Calculated properties

Calculations on BiZn₂Pd₅Ca₂ (space group P4/mbm, #127) with r²SCAN yield a Ca-3d N(E_F) per eV per Ca atom of 0.13, a Pd-4d N(E_F) per eV per Pd atom of 0.10, a Zn-3d N(E_F) per eV per Zn atom of 0.006, a Bi-6s N(E_F) per eV per Bi atom of 0.072 and a Bi-6p N(E_F) per eV per Bi atom of 0.26.

With r²SCAN, we obtain for Sc₂AsSe (space group Pmmn, #59) a ⟨V_Bader⟩(Sc) of 11.3 Å^3, a ⟨V_Bader⟩(As) of 29.9 Å^3 and a ⟨V_Bader⟩(Se) of 29.5 Å^3.

Calculations on C₁₀H₂₈Cl₂N₂O₂S₂ (space group P1̄, #2) with r2SCAN+rVV10 yield an EFG V_zz (Cl) of 2.72 ×10²¹ V/m², an asymmetry parameter of the electric field gradient at Cl of 0.45, a magnitude of the Cl quadrupole coupling constant of 5.37 MHz and a position of the highest-frequency peak in the chlorine NQR spectrum of 2.77 MHz.

With r²SCAN, we obtain for InDy₃S₆ (space group Pnnm, #58) an elastic stiffness constant C11 of 131 GPa, an elastic stiffness constant C12 of 70.4 GPa, an elastic stiffness constant C13 of 50.7 GPa, an elastic stiffness constant C22 of 152 GPa, an elastic stiffness constant C23 of 53.1 GPa and an elastic stiffness constant C33 of 160 GPa.